First-principles data

According to HSE06, the point defect Ge_Al in 2H-aluminum nitride (charge 0, spin 1/2, about Cs symmetry, nucleus: Al with 4 N at 1.86 to 1.90 Å, 3.17 Å from the atom with the most spin, mean of 2 alike) (remark: this charge is never the stable one) has an e²qQ/h of ²⁷Al of 2.05 MHz, an EFG asymmetry parameter η of 0.72, an atomic spin population (Voronoi partitioning) of 0.009 electrons, an atomic s spin population ρs (PAW sphere) of 0.001 electrons, an integrated p spin density inside the atomic PAW sphere of 0.002 electrons and a d contribution to the site's PAW-sphere spin magnetisation of 0.002 electrons.
At the PBEsol on HSE06 geometries level, C on O's site in α-Al2O3 (R-3c) (charge +1, spin 1/2, about C1 symmetry, nucleus: Al with 5 O at 1.87 to 2.02 Å and 1 C at 1.94 Å, 1.94 Å from the atom with the most spin) (remark: this charge is never the stable one) shows an e²qQ/h of ²⁷Al of -12.2 MHz and an atomic spin population (Voronoi partitioning) of 0.001 electrons.